According to HSE, ordered NbW0.5Mo0.5O4 (C2/m, monoclinic) (+2.4% biaxial strain in the (100) plane) has a calculated Eg of 0.00 eV.
According to LDA, molybdenum mononitride (P6_3/mmc, hexagonal) has an enthalpy of formation of -0.84 eV atom⁻¹. Experimentally, MoN (phase not stated) has a formation enthalpy of -70 kJ/mol.
According to optB88-vdW, B-tantalum(V) oxide (+2.25% biaxial strain in the (010) plane) has a hole conductivity effective mass (directional harmonic mean) of 2.360 m0.
At the PET-OMat-S (machine-learned potential) level, CrMnLaGe2 (I-4m2, tetragonal) (remark: not the ground state) shows an enthalpy of formation of -0.41 eV atom⁻¹.
According to LDA, a two-dimensional structure of molybdenum(IV) telluride (+1.5% uniaxial strain in its plane, at right angles to a shortest lattice vector) has a strain-induced change in total energy of 2.151 meV atom⁻¹ and a 2D uniaxial stress σ (positive in tension) of 1.307 N/m.
According to PBE+D3(BJ), In3GaSe4 (P3m1) (-1.5% uniaxial strain along [1-100]) has an a of 3.922 Å, a c-axis length of 16.65 Å, a density of 5.413 g cm⁻³, a ⟨dNN⟩ of 2.607 Å, a d_min(In–first shell) of 2.625 Å and a maximum first-shell In–neighbour separation r_max of 2.789 Å.
At the GFN1-xTB (tight binding) level, ordered Ge0.25Si0.75 (P3m1, trigonal) (+2.4% biaxial strain in the (0001) plane, other dimensions held) shows a lowest optical phonon frequency at Γ (imaginary shown as negative) of 80.34 cm^-1.
According to r²SCAN, NbZr3O8 (I4/mmm) (remark: doubtful: it includes the strain energy of another functional's geometry) has an enthalpy of formation of -3.39 eV atom⁻¹.
According to GLLB-SC, ordered Ge0.5Sn0.5O (P4/nmm, tetragonal) has a calculated lowest direct band-gap energy E_dir of 1.815 eV.
At the GGA-PBEsol level, Y4AlN5 (I4/mmm) shows a lowest optical phonon frequency at Γ (imaginary shown as negative) of -304.1 cm^-1.
At the GGA-PBEsol level, NiTi4P (P4/mcc, tetragonal) (+0.75% biaxial strain in the (100) plane) shows a DOS within ~0.4 eV of EF of 1.030 states/eV per atom and a strain-induced change in total energy of 0.953 meV atom⁻¹.
According to r²SCAN, a two-dimensional structure of cadmium diiodide (+3% biaxial strain in its plane) (remark: without LO-TO splitting) has a highest phonon wavenumber at q = 0 (without LO–TO splitting) of 135 cm^-1.